At the r²SCAN and r²SCAN+rVV10 level, Y3AlSe6 (Cmc21) (remark: signs depend on the cell's orientation) shows a linear electrooptic coefficient r33 (ionic term) of 1.34 pm/V, a linear electrooptic coefficient r23 (ionic term) of -0.69 pm/V, a linear electrooptic coefficient r42 (ionic term) of -0.32 pm/V, a linear electrooptic coefficient r51 (ionic term) of -0.22 pm/V and a linear electrooptic coefficient r13 (ionic term) of -0.19 pm/V.
At the r²SCAN level, Ba2MoO8W (I-4, tetragonal) (remark: signs depend on the cell's orientation) shows a linear electrooptic coefficient r63 (ionic term) of -0.07 pm/V, a linear electrooptic coefficient r13 (ionic term) of -0.02 pm/V, a linear electrooptic coefficient r51 (ionic term) of 0.00 pm/V and a linear electrooptic coefficient r41 (ionic term) of -0.01 pm/V.
According to r²SCAN, AlLa3O6 (Cmc21, orthorhombic) (remark: signs depend on the cell's orientation) has a linear electrooptic coefficient r51 (ionic term) of -1.30 pm/V, a linear electrooptic coefficient r13 (ionic term) of -1.06 pm/V, a linear electrooptic coefficient r23 (ionic term) of -1.20 pm/V, a linear electrooptic coefficient r33 (ionic term) of 0.02 pm/V and a linear electrooptic coefficient r42 (ionic term) of -0.17 pm/V.
According to r²SCAN, Ag3Ge5P6 (I-43m, cubic) (remark: signs depend on the cell's orientation) has a linear electrooptic coefficient r41 (ionic term) of 0.25 pm/V.
At the r²SCAN and r²SCAN+rVV10 level, GeSe4Sr3 (Pmm2, orthorhombic) (remark: signs depend on the cell's orientation) shows a linear electrooptic coefficient r51 (ionic term) of 69.2 pm/V, a linear electrooptic coefficient r42 (ionic term) of 14.4 pm/V, a linear electrooptic coefficient r33 (ionic term) of 2.64 pm/V, a linear electrooptic coefficient r13 (ionic term) of -2.19 pm/V and a linear electrooptic coefficient r23 (ionic term) of -0.10 pm/V.
At the r²SCAN level, chalcopyrite zinc silicon diphosphide (I-42d, tetragonal) (remark: signs depend on the cell's orientation) shows a linear electrooptic coefficient r41 (ionic term) of 0.10 pm/V and a linear electrooptic coefficient r63 (ionic term) of 0.13 pm/V.
According to r²SCAN and r²SCAN+rVV10, Al2Cu2SeTe3 (C2, monoclinic) (remark: signs depend on the cell's orientation) has a linear electrooptic coefficient r43 (ionic term) of -0.37 pm/V, a linear electrooptic coefficient r32 (ionic term) of -0.31 pm/V, a linear electrooptic coefficient r63 (ionic term) of -0.29 pm/V, a linear electrooptic coefficient r52 (ionic term) of -0.23 pm/V, a linear electrooptic coefficient r41 (ionic term) of -0.17 pm/V and a linear electrooptic coefficient r12 (ionic term) of 0.34 pm/V.
According to r²SCAN, ZnSiAsP (I212121) (remark: signs depend on the cell's orientation) has a linear electrooptic coefficient r63 (ionic term) of -0.24 pm/V, a linear electrooptic coefficient r41 (ionic term) of -0.21 pm/V and a linear electrooptic coefficient r52 (ionic term) of -0.28 pm/V.
At the r²SCAN level, AlIn2P3 (I-4m2, tetragonal) (remark: signs depend on the cell's orientation) shows a linear electrooptic coefficient r51 (ionic term) of 0.39 pm/V and a linear electrooptic coefficient r13 (ionic term) of 0.55 pm/V.
According to r²SCAN, InN7P4 (Pmn21, orthorhombic) (remark: signs depend on the cell's orientation) has a linear electrooptic coefficient r33 (ionic term) of -1.79 pm/V, a linear electrooptic coefficient r51 (ionic term) of 0.53 pm/V, a linear electrooptic coefficient r13 (ionic term) of -0.44 pm/V, a linear electrooptic coefficient r23 (ionic term) of -0.67 pm/V and a linear electrooptic coefficient r42 (ionic term) of -0.10 pm/V.
According to r²SCAN, InNbO8Te2 (Pca21, orthorhombic) (remark: signs depend on the cell's orientation) has a linear electrooptic coefficient r33 (ionic term) of -10.3 pm/V, a linear electrooptic coefficient r42 (ionic term) of -6.25 pm/V, a linear electrooptic coefficient r23 (ionic term) of -2.94 pm/V, a linear electrooptic coefficient r51 (ionic term) of -3.01 pm/V and a linear electrooptic coefficient r13 (ionic term) of 0.77 pm/V.
According to r²SCAN, Al2La6S14Si (P3, trigonal) (remark: signs depend on the cell's orientation) has a linear electrooptic coefficient r33 (ionic term) of -1.31 pm/V, a linear electrooptic coefficient r11 (ionic term) of -0.30 pm/V, a linear electrooptic coefficient r22 (ionic term) of -0.15 pm/V, a linear electrooptic coefficient r13 (ionic term) of 0.05 pm/V, a linear electrooptic coefficient r41 (ionic term) of 0.05 pm/V and a linear electrooptic coefficient r51 (ionic term) of 0.11 pm/V.
According to r²SCAN and r²SCAN+rVV10, BeCdTe2 (I-42d, tetragonal) (remark: signs depend on the cell's orientation) has a linear electrooptic coefficient r63 (ionic term) of -0.83 pm/V and a linear electrooptic coefficient r41 (ionic term) of -0.07 pm/V.
At the r²SCAN level, TiRhAs (F-43m) (remark: signs depend on the cell's orientation) shows a linear electrooptic coefficient r41 (ionic term) of -1.10 pm/V.
According to r²SCAN and r²SCAN+rVV10, HgMgSe4Zn2 (I-42m, tetragonal) (remark: signs depend on the cell's orientation) has a linear electrooptic coefficient r63 (ionic term) of -2.16 pm/V and a linear electrooptic coefficient r41 (ionic term) of -1.64 pm/V.
At the r²SCAN and r²SCAN+rVV10 level, Ag2AlInTe4 (I-4, tetragonal) (remark: signs depend on the cell's orientation) shows a linear electrooptic coefficient r41 (ionic term) of 0.99 pm/V, a linear electrooptic coefficient r63 (ionic term) of 0.64 pm/V, a linear electrooptic coefficient r13 (ionic term) of -0.08 pm/V and a linear electrooptic coefficient r51 (ionic term) of -0.10 pm/V.
According to r²SCAN, B2S2Se (I41md, tetragonal) (remark: signs depend on the cell's orientation) has a linear electrooptic coefficient r13 (ionic term) of -0.28 pm/V, a linear electrooptic coefficient r51 (ionic term) of -0.19 pm/V and a linear electrooptic coefficient r33 (ionic term) of 0.14 pm/V.
According to r²SCAN, GeLi2S4Sr (I-42m, tetragonal) (remark: signs depend on the cell's orientation) has a linear electrooptic coefficient r63 (ionic term) of 0.34 pm/V and a linear electrooptic coefficient r41 (ionic term) of 0.02 pm/V.
According to r²SCAN and r²SCAN+rVV10, magnesium indium telluride (MgIn2Te4) (P-42m, tetragonal) (remark: signs depend on the cell's orientation) has a linear electrooptic coefficient r41 (ionic term) of -0.68 pm/V and a linear electrooptic coefficient r63 (ionic term) of 0.01 pm/V.
According to r²SCAN, Ca4O19Ta6 (I23, cubic) (remark: signs depend on the cell's orientation) has a linear electrooptic coefficient r41 (ionic term) of 2.06 pm/V.
According to r²SCAN and r²SCAN+rVV10, epsilon-InSe (P-6m2) (remark: signs depend on the cell's orientation) has a linear electrooptic coefficient r22 (ionic term) of 0.28 pm/V.
According to r²SCAN, Li2SeO4·H2O (P21, monoclinic) (remark: signs depend on the cell's orientation) has a linear electrooptic coefficient r22 (ionic term) of -1.44 pm/V, a linear electrooptic coefficient r32 (ionic term) of -0.49 pm/V, a linear electrooptic coefficient r52 (ionic term) of -0.81 pm/V, a linear electrooptic coefficient r12 (ionic term) of 0.52 pm/V, a linear electrooptic coefficient r41 (ionic term) of -0.35 pm/V and a linear electrooptic coefficient r43 (ionic term) of 0.19 pm/V.
At the r²SCAN level, barium zinc oxide (BaZnO2) (Pna21, orthorhombic) (remark: signs depend on the cell's orientation) shows a linear electrooptic coefficient r33 (ionic term) of -6.18 pm/V, a linear electrooptic coefficient r23 (ionic term) of 2.55 pm/V, a linear electrooptic coefficient r13 (ionic term) of 2.14 pm/V, a linear electrooptic coefficient r51 (ionic term) of 1.84 pm/V and a linear electrooptic coefficient r42 (ionic term) of 1.55 pm/V.
At the r²SCAN level, magnesium iodate (Mg(IO3)2) (P21, monoclinic) (remark: signs depend on the cell's orientation) shows a linear electrooptic coefficient r22 (ionic term) of 5.64 pm/V, a linear electrooptic coefficient r43 (ionic term) of 3.41 pm/V, a linear electrooptic coefficient r32 (ionic term) of 3.42 pm/V, a linear electrooptic coefficient r61 (ionic term) of 2.84 pm/V, a linear electrooptic coefficient r12 (ionic term) of 2.75 pm/V and a linear electrooptic coefficient r63 (ionic term) of 1.17 pm/V.